First-principles data

Within a mean-field microkinetic model on rev-vdW-DF2 (worse than guessing on published processes), thermal ALD of iridium on Ir(111) with IrH(CO)₄ as the precursor, followed by O₂ and then NH₃ (doses: 10 Pa for 2 s then 100 Pa for 10 s then 100 Pa for 10 s, with 5 s purges) (remark: this model missed its lab check; the model has no sink for the precursor's carbon, so any that stays limits growth; no sign that the precursor is stable; the film may be impure) is found to have a highest temperature of the ALD window (scanned from 50 to 400 °C) of 75 °C.

Within r2SCAN + T-matrix and Boltzmann transport, Zn at the In position in bixbyite indium sesquioxide (Ia-3) (In(C2) site, q = -1, without phonon-carrier scattering, n_def = 1e20 cm⁻³) (remark: this method missed its lab check on dopants that give free carriers; the defect's scattering is probably a little low) is found to have a mean phonon-defect scattering rate from the force-constant change alone (0.5 THz) of 0.015 ns⁻¹, a mean phonon-defect scattering rate from the force-constant change alone (1 THz) of 0.23 ns⁻¹, a mean phonon-defect scattering rate from the force-constant change alone (1.5 THz) of 1.3 ns⁻¹, a mean phonon-defect scattering rate from the force-constant change alone (2 THz) of 5.2 ns⁻¹, a mean phonon-defect scattering rate from the force-constant change alone (3 THz) of 43 ns⁻¹ and a mean phonon-defect scattering rate from the force-constant change alone (4 THz) of 56 ns⁻¹.

the acid dissociation [SnCl₃(OH)(H₂O)₂] ⇌ [SnCl₃(OH)₂(H₂O)]⁻ + H⁺ in water was studied in r2SCAN-D4/SMD//B3LYP-D4 with no outer waters and a literature proton hydration energy (remark: the same calculation in ωB97M-V/SMD missed its lab check; the method's mean absolute error on like measurements is 4.0 log units), where its pKa at 25 °C equals 1.1.

a free-standing (100) slab of antipolar orthorhombic (Pbca) HfO₂ with 6 cation layers (Miller indices referred to a 10.0 × 5.2 × 5.0 Å cell, 2 NH₃ adsorbed per 26 Å² surface cell on each side) was studied in HSE06 on r2SCAN+rVV10 geometries (remark: not checked against measurements; sensitive to the arrangement of H), where its magnitude of the difference between its faces' vacuum levels equals 0.00 eV and its change in ionisation energy from the bare film (from the bulk band edge, mean of both faces) equals -2.63 eV.

the product complex of the gas-phase reaction Hf(CH3)2Cp2 + HOSiH2OSiH2OH → Hf(OSiH2OSiH2OH)(CH3)2Cp + CpH (singlet; second reactant: a molecular model of a pair of neighbouring silanols; surface modeled: silica) was studied in ωB97X-D3(BJ), where its H-C distance (bond that the reaction forms) equals 1.10 Å and its H-C Mayer bond order (bond that the reaction forms) equals 0.90.

CHF3 adsorbed on bare amorphous InGaZnO4 (coverage 0.86 per nm², intact) was studied in r2SCAN+rVV10 (remark: one small patch, and a learned potential made the glass), where its shortest bond from adsorbate F to surface Zn equals 2.28 Å, its largest change in C-F bond length on adsorption equals 0.052 Å and its largest change in C-H bond length on adsorption equals 0.000 Å.

missing O atom near the interface of amorphous Al₂O₃ with amorphous InGaZn₄O₇ (2.2 Å into the amorphous InGaZn4O7 from interface 1, total charge +2, reaction: H in the O vacancy + H on a nearby anion → the vacancy + H2) was studied in HSE06 + transition-state theory with a kT/h prefactor (remark: one path at one site in one model; the reactants have a lower arrangement; not checked against measurements), where its log10 of the zero-point-corrected forward rate per second (at 125 °C) equals -3.2 and its log10 of the zero-point-corrected forward rate per second (at 400 °C) equals 3.6.

A surface Si atom (bonded to 3 Si, and to O of the adsorbate; 1.4 Å below the adsorbate-free surface's top heavy atom) beside reacted N2O (split into N2 (with no bond to the surface) and O (on Si)) on Si(100)-p(2×2) (clean, buckled dimers) (surface concentration Γ = 0.85 nm⁻²) was studied in HSE06 ΔSCF on r2SCAN+rVV10 geometries (remark: other products may be lower), where its core-level Si 2p3/2 binding energy (from the vacuum level of the adsorbate-free surface, calibrated to one measured line) equals 105.08 eV and its core-level Si 2p3/2 binding-energy shift (relative to the substrate's own line) equals 0.79 eV.